* molybdenum disilicide in I4/mmm, 0.2 at.% excess Si: r²SCAN + dilute-defect thermodynamics (remark: this method missed its lab check on diffusion in compounds; may not be converged with the cell's size) effective diffusion activation energy, Si vacancy mechanism, c direction, 300 °C, including vacancy formation and migration 4.87 eV